Computed values

We ran r2SCAN meta-GGA on a free-standing 1.88 nm thick (101) film of Al3Hf (I4/mmm) (D022 structure, 21 atomic layers, both faces Al-terminated and cut 0.90 Å above the next Al layer) (remark: partly reconstructed from the ideal cut) and found that its geometry-optimised interlayer separation (layers 1 and 2 from the top) is 0.809 Å, its geometry-optimised interlayer separation (layers 2 and 3 from the top) is 0.725 Å and its geometry-optimised interlayer separation (layers 3 and 4 from the top) is 1.056 Å.
We ran r2SCAN meta-GGA on a free-standing (001) slab, 0.59 nm thick, of tetragonal tantalum arsenide (TaAs) (I4_1md) (4 atomic layers thick, inequivalent surfaces, Ta-terminated top covered by an ordered oxygen overlayer at 8.4 atoms nm⁻²) and found that its geometry-optimised interlayer separation (layers 1 and 2 from the top) is 1.235 Å, its geometry-optimised interlayer separation (layers 2 and 3 from the top) is 1.898 Å and its geometry-optimised interlayer separation (layers 3 and 4 from the top) is 1.077 Å.
We ran r2SCAN meta-GGA on a free-standing (001) slab, 1.23 nm thick, of orthorhombic palladium monosilicide (PdSi) (Pnma) (16 atomic layers thick, Si surface and Pd subsurface layers on each side, 0.73 Å apart before relaxation) and found that its geometry-optimised interlayer separation (layers 1 and 2 from the top) is 0.697 Å, its geometry-optimised interlayer separation (layers 2 and 3 from the top) is 0.639 Å and its geometry-optimised interlayer separation (layers 3 and 4 from the top) is 0.659 Å.
We ran r2SCAN meta-GGA on a free-standing (110) slab, 1.13 nm thick, of cubic cobalt disilicide (CoSi2) (Fm-3m) (thickness: 6 atomic layers, adsorbate: N (ordered, top side only), coverage: 5 atoms/nm²) (remark: the adsorbed layer is unstable against desorbing as molecules) and found that its geometry-optimised interlayer separation (layers 1 and 2 from the top) is 1.893 Å, its geometry-optimised interlayer separation (layers 2 and 3 from the top) is 1.868 Å and its geometry-optimised interlayer separation (layers 3 and 4 from the top) is 1.875 Å.